Simulation summary

Within DFT-r2SCAN, Dy6UO12 (P21/c) is found to have a G of 68 GPa and a Young modulus of 176 GPa.
Within phonons alone in r2SCAN, at 300 K, Mo2 Tc3 V3 (Pmmm, no. 47) is found to have an electronic mean free path ℓ at T = 300 K calculated with r²SCAN of 18.4 nm.
The (210) surface of MnAuSn (F-43m) was studied in DFT-r2SCAN, where its surface energy per unit area equals 1.11 J m⁻².
Within DFT-r2SCAN, Mn1 Ni2 S3 (P63/mmc, no. 194) is found to have a maximum local magnetic moment of 4.21 Bohr magnetons, a μ_0M_s of 0.00 T and an energy of the lowest non-ferromagnetic order relative to the ferromagnetic state of -124 meV per magnetic atom.
Within DFT-r2SCAN, Hf2 N9 Ti5 (C2/m, no. 12) is found to have a G of 172 GPa and a Young modulus of 425 GPa.
Within DFT-r2SCAN, the (0001) surface of YGeI (P-3m1) is found to have a vacuum work function of 3.93 eV.
Within DFT-r2SCAN, Mo1 Nb2 Se1 (P4mm, no. 99) is found to have a G of 42 GPa and a Young modulus of 105 GPa.
Sb1 Sc3 Te2 (Cmcm, no. 63) was studied in r2SCAN+rVV10, where its formation energy from the elements equals -1.32 eV/atom.
Within G0W0@r2SCAN, with spin-orbit coupling where it matters, at 300 K, Ra2HfO4 (Pbam) is found to have a p-type DOS effective mass md* at the G₀W₀ level of 2.41 mₑ.
BaFe2N2 (Cmmm) was studied in DFT-r2SCAN, where its formation energy from the elements equals -0.05 eV/atom.
Within DFT-HSE06, Mg3 Sb2 (I41/acd, no. 142) is found to have a calculated energy band gap of 1.74 eV. When Mg3 Sb2 (hexagonal, P-3m1) is measured, the band gap is 0.82 eV.
Within Boltzmann equation in PET-OMat, on a structure that the potential relaxed and DFT didn't, FeB2P3O12 (C2) (temperature: 300) is found to have an average κL at 300 K (MLIP, BTE) of 4.49 W/m·K, a maximum directional lattice thermal conductivity κ_lat at T = 300 K (BTE with MLIP force constants) of 6.89 W/m·K, a Boltzmann-transport lattice thermal conductivity κl along the poorest-conducting direction at 300 K from a machine-learned force field of 2.81 W/m·K, a lattice thermal conductivity anisotropy ratio κ_max/κ_min at 300 K (BTE, machine-learned potential) of 2.45, an orientation-averaged phonon thermal conductivity at 300 K excluding phonon-isotope scattering (BTE with MLIP force constants) of 4.50 W/m·K and a mean ratio of phonon linewidth to phonon frequency at 300 K from the Boltzmann equation with MLIP force constants of 2.21 %.
La1 Pt1 Rh3 Sb1 Te3 Y3 (R3m, no. 160) was studied in DFT-HSE06, where its calculated min. direct gap equals 0.77 eV.
Within r2SCAN+U, Al1 Mo1 O3 (R3m, no. 160) (temperature: 300) (remark: without scattering by spins) is found to have a lattice thermal conductivity along the most conductive direction at 300 K (BTE, r2SCAN+U) of 50.08 W/m·K, an orientation-averaged κph at 300 K with all elements monoisotopic (Boltzmann transport, r2SCAN with a Hubbard U correction) of 50.82 W/m·K, an a-axis lattice thermal conductivity κ_lat at 300 K (r2SCAN+U, phonon BTE) of 50.08 W/m·K, a b-axis lattice thermal conductivity κl at T = 300 K from Boltzmann transport theory at the r²SCAN+U level of 50.08 W/m·K and a lattice thermal conductivity along the c axis at 300 K (BTE, r2SCAN+U) of 45.04 W/m·K.
PaSn4 (I4/m) was studied in DFT-r2SCAN, where its formation energy from the elements equals -0.08 eV/atom.
Within DFT-HSE06, K2Ge2S5·H2O (P1, no. 1) is found to have a calculated min. direct gap of 3.98 eV.
Within PET-MAD scaled to r2SCAN+rVV10, in a cluster expansion on structures that the potential relaxed and DFT didn't, In4 Rh3 Ru1 (Im-3m, no. 229) (pair: Rh Ru) is found to have an order–disorder transition temperature from an MLIP-based cluster expansion scaled to DFT of 290 K, a temperature at which the structure becomes fully disordered in a machine-learning potential's cluster expansion, rescaled to DFT of 290 K, an antisite concentration at 1000 K from a DFT-scaled cluster expansion of a machine-learned potential of 75 % and a DFT-scaled ordering energy (ML potential cluster expansion) of 8 meV/atom.
Be2 Nb2 O7 (C2/c, no. 15) was studied in DFT-HSE06, where its calculated min. direct gap equals 4.50 eV, its calculated Eg^SOC equals 4.31 eV, its density ρ equals 4.31 g/cc and its decomposition energy ΔEd (compound minus competing phases) equals 173 meV/atom.
Within r2SCAN+U, the (221) surface of Na2NiTiO4 (C2/c) is found to have a surface energy per unit area of 0.80 J m⁻².
Ag2 Hg1 P8 (P21/c, no. 14) (temperature: 300, bands: hse06, carriers: holes, doping: 19) was studied in AMSET without the carriers' screening of phonons (r2SCAN's bands fitted to HSE06's, with spin-orbit coupling), where its AMSET-calculated hole mobility μh at 300 K equals 42 cm² V⁻¹ s⁻¹, its second-best-axis μp at 300 K computed with AMSET equals 29 cm² V⁻¹ s⁻¹, its relative contribution of polar optical phonons to hole scattering in the pure crystal at 300 K equals 98 %, its hole POP scattering rate at 300 K (undoped crystal) equals 69.7 per ps, its hole mobility at p = 10¹⁹ cm⁻³ and 300 K (AMSET) equals 38 cm² V⁻¹ s⁻¹ and its p-type conductivity at p = 10¹⁹ cm⁻³ and 300 K (AMSET) equals 61 S/cm.
Within r2SCAN+D4, C16H20B2N2 (P-1, no. 2) is found to have a G of 4 GPa and a Young modulus of 10 GPa.
ordered CuIn0.5Ga0.5O2 (P-3m1, no. 164) was studied in DFT-HSE06, where its minimum vertical separation between the two lowest conduction bands near the CBM (HSE06, up to 5 eV) equals 1.00 eV and its limited electron density-of-states effective mass (HSE06) equals 0.46 mₑ.
Within DFT-r2SCAN, La1 Lu2 N11 Si6 (P4bm, no. 100) is found to have a magnetic moment of 0.00 μ_B/atom.
TlPF6 (C2/c) was studied in the Bethe-Salpeter equation (on r2SCAN's bands), where its BSE binding energy of the lowest singlet exciton equals 1.720 eV, its singlet–triplet energy gap ΔEST equals 1999.3 meV, its oscillator strength of the first bright exciton along its strongest polarization direction equals 18.7 per nm³, its total oscillator strength of the lowest bright exciton equals 6.22 per nm³, its E(first non-dark singlet) − E(S1) equals 0.000 meV and its energy of the first bright exciton relative to the lowest singlet exciton equals 0.000 meV.